{"compound": "amorphous In-Ga-Zn-O (In:Ga:Zn = 1:3:6)", "system": "O atom (bonded to 1 In and 2 Zn; 3.28 Å from the defect) at an O vacancy holding one H (charge +1; as H on metal; the missing O was bonded to 1 In, 2 Ga and 1 Zn; nearest metals Ga at 1.8 Å, Zn at 1.9 Å, In at 2.6 Å, Ga at 2.9 Å and Ga at 3.3 Å)", "method": "HSE06 on r2SCAN geometries", "remark": "such values missed their lab check; a learned potential made the glass; includes a lasting rearrangement of the glass; the sign means little, as η is near 1", "¹⁷O quadrupolar coupling constant C_Q [MHz]": -4.65}
{"compound": "LaAlO3 perovskite", "system": "(001) thin film, 0% in-plane biaxial strain, C2/c, pseudocubic setting with a ≤ b, single domain, clamped cell, 0 K", "method": "r2SCAN+rVV10 with PBEsol's Born charges and ε∞", "remark": "not checked against measurements; its symmetry isn't settled", "smallest principal value of the zero-frequency dielectric tensor": 25.4, "second-largest eigenvalue of the total (electronic + ionic) dielectric tensor": 25.5, "largest eigenvalue of the static dielectric tensor": 28.1}
{"compound": "4H-silicon carbide", "system": "bromine dopant on a carbon site (Br_C), 4H polytype, C(h) site, q = +3, no phonon-carrier scattering, defect concentration 1×10²⁰ cm⁻³, directionally averaged", "method": "HSE06 (partly with r2SCAN force constants) + T-matrix and Boltzmann transport", "remark": "the same calculation in r2SCAN missed its lab check on dopants that give free carriers; the defect's scattering is probably a little low; from a small supercell, whose images affect the defect strongly", "LTC at 300 K with a 20 nm boundary MFP [W/(m K)]": 24.3, "LTC at 300 K with a 100 nm boundary MFP [W/(m K)]": 48.7, "LTC at 300 K with a 1000 nm boundary MFP [W/(m K)]": 80.2}
{"compound": "LuNiPb", "space_group": "P-62m", "system": "r2SCAN structure", "method": "r2SCAN + Boltzmann transport with a constant relaxation time", "remark": "this method missed its lab check on Hall coefficients for a constant mean free path; so anisotropic that a polycrystal's value can lie far from the mean", "ordinary R_H at 295 K (H ∥ a, low-field limit, negative if electron-like) [×10⁻¹⁰ m³/C]": 2.43, "normal Hall coefficient at 295 K in a weak magnetic field parallel to c (negative for n-type conduction) [×10⁻¹⁰ m³/C]": 45.0, "direction-averaged ordinary low-field Hall coefficient R_H at 295 K (negative for electrons) [×10⁻¹⁰ m³/C]": 16.6}